First-principles data

PBEsol run on Al₃Sc (space group R3̄m), keeping the YAl₃ lattice finished: density of states within about 0.4 eV of the Fermi level = 0.402 states/eV per atom
r2SCAN run on AgAu₂InSr₂ (space group P1) finished: density of states within about 0.4 eV of the Fermi level = 0.504 states/eV per atom, highest zone-centre vibration of the computed cell = 145.3 cm⁻¹, energy of mixing from SrAuAg and SrAuIn in the C2/m structure = 17.41 meV/atom
HSEsol run on TiCr2 (space group Fd-3m) finished: density of states within about 0.4 eV of the Fermi level = 0.378 states/eV per atom
PBEsol run on Bi₃Ga₂In₄P₃ (space group Pmm2) finished: density of states within about 0.4 eV of the Fermi level = 0.135 states/eV per atom, shear modulus (Hill average) = 18.87 GPa, Young's modulus (Hill average) = 50.36 GPa, Poisson's ratio (Hill average) = 0.334, longitudinal speed of sound in a polycrystal = 3.479 km/s, transverse speed of sound in a polycrystal = 1.736 km/s
HSEsol+SOC run on Al₄Ga₂N₅P (space group P3m1), (112̄0)-plane biaxial strain: +2.25% finished: density of states within about 0.4 eV of the Fermi level = 0.036 states/eV per atom, energy relative to the unstrained cell = 12.99 meV/atom, mean in-plane stress, positive in tension = 7.845 GPa
LDA run on PbSn₂Te₃ (space group P6₃22) finished: density of states within about 0.4 eV of the Fermi level = 0.182 states/eV per atom, highest zone-centre vibration of the computed cell = 128.2 cm⁻¹
optB88-vdW run on SSe₅Ti₂Zr (space group Cm) finished: density of states within about 0.4 eV of the Fermi level = 0.320 states/eV per atom
HSE06 run on Sc3AlSi2 (space group Immm) finished: density of states within about 0.4 eV of the Fermi level = 0.416 states/eV per atom
HSE06 run on As₂BaMnOTi (space group Pmmm) finished: density of states within about 0.4 eV of the Fermi level = 0.192 states/eV per atom, spin polarisation near the Fermi level = 11.28 %, largest spin moment on one atom = 4.065 μB
LAK run on N₃NbTa₂ (space group P6̄2c) finished: density of states within about 0.4 eV of the Fermi level = 0.094 states/eV per atom
HSE06 run on CuAl2-type NiTa₂ finished: density of states within about 0.4 eV of the Fermi level = 0.672 states/eV per atom
HSEsol run on Ag₂Pd₃Pt₃ (space group P2/m) finished: density of states within about 0.4 eV of the Fermi level = 0.690 states/eV per atom, highest zone-centre vibration of the computed cell = 228.6 cm⁻¹, energy of mixing from Pt3Ag and Pd3Ag in the R-3m structure = -16.47 meV/atom
HSE06 run on In₂Ti₂ZnZr (space group I4/mmm) finished: density of states within about 0.4 eV of the Fermi level = 0.610 states/eV per atom, highest zone-centre vibration of the computed cell = 258.5 cm⁻¹
HSE06 run on AgPd₃ (space group C2/m) finished: density of states within about 0.4 eV of the Fermi level = 0.853 states/eV per atom, highest zone-centre vibration of the computed cell = 206.1 cm⁻¹
HSE06 run on Mo₃PdSe₈ (space group R3̄) finished: density of states within about 0.4 eV of the Fermi level = 0.178 states/eV per atom, spin polarisation near the Fermi level = -72.75 %, largest spin moment on one atom = 1.780 μB, energy of mixing from PdSe2 and MoSe2 in the Pbca structure = -0.837 meV/atom
LDA run on AlCo₂NiTi₂ (space group P2/m) finished: density of states within about 0.4 eV of the Fermi level = 0.899 states/eV per atom
SCAN run on GeSi₉Sn₂ (space group P3m1) finished: density of states within about 0.4 eV of the Fermi level = 0.107 states/eV per atom
r2SCAN+SOC run on Pd₅Sn₇ (space group I4mm), -1.5% uniaxial strain parallel to [100] finished: density of states within about 0.4 eV of the Fermi level = 0.352 states/eV per atom
vdW-DF run on TiNbSi4 (space group P-1) finished: density of states within about 0.4 eV of the Fermi level = 0.424 states/eV per atom
SCAN+rVV10 run on Fe₃Pt₆Sc₂Zr (space group C2/m) finished: density of states within about 0.4 eV of the Fermi level = 0.404 states/eV per atom, spin polarisation near the Fermi level = -61.75 %, largest spin moment on one atom = 2.869 μB
optB88-vdW run on Pt5S3Se5Te2 (space group P3m1) finished: density of states within about 0.4 eV of the Fermi level = 0.281 states/eV per atom
OFR2 run on Al₆Co₃NiTi₂ (space group I4mm), under an applied pressure of 3 GPa finished: density of states within about 0.4 eV of the Fermi level = 0.598 states/eV per atom
PBEsol run on Co4Ni2AlIn5 (space group I4/mmm) finished: density of states within about 0.4 eV of the Fermi level = 0.677 states/eV per atom, shear modulus (Hill average) = 59.70 GPa, Young's modulus (Hill average) = 158.6 GPa, highest zone-centre vibration of the computed cell = 285.0 cm⁻¹, Poisson's ratio (Hill average) = 0.328, longitudinal speed of sound in a polycrystal = 5.000 km/s
r2SCAN-L run on Al₃AsN₂ (space group P3m1), keeping the Ga₃N₂As lattice finished: density of states within about 0.4 eV of the Fermi level = 0.097 states/eV per atom
AM05 run on LaYIn2Sc4Te4 (space group I4mm) finished: density of states within about 0.4 eV of the Fermi level = 0.915 states/eV per atom
r2SCAN+rVV10 run on Mo₂NbReSe₈ (space group Pmm2), (010)-plane biaxial strain: +1.5% finished: density of states within about 0.4 eV of the Fermi level = 0.395 states/eV per atom, energy relative to the unstrained cell = 5.728 meV/atom, mean in-plane stress, positive in tension = 2.963 GPa
r2SCAN run on Hf₃N₆Nb₂Zr (space group P6̄m2) finished: density of states within about 0.4 eV of the Fermi level = 0.331 states/eV per atom
PBEsol run on CoPt₂Sc₃ (space group P4/mmm) finished: density of states within about 0.4 eV of the Fermi level = 0.595 states/eV per atom, spin polarisation near the Fermi level = 0.68 %, highest zone-centre vibration of the computed cell = 295.3 cm⁻¹, largest spin moment on one atom = 0.714 μB
HSE12s run on BaPt₅ (space group P6/mmm) finished: density of states within about 0.4 eV of the Fermi level = 0.535 states/eV per atom
r2SCAN run on CaLaPb6 (space group Fm-3m) finished: density of states within about 0.4 eV of the Fermi level = 0.495 states/eV per atom, highest zone-centre vibration of the computed cell = 146.0 cm⁻¹
LDA run on CaSrAu4 (space group C2/m) finished: density of states within about 0.4 eV of the Fermi level = 0.327 states/eV per atom
PBEsol run on Au3SnBi2 (space group Fmmm) finished: density of states within about 0.4 eV of the Fermi level = 0.445 states/eV per atom, highest zone-centre vibration of the computed cell = 133.9 cm⁻¹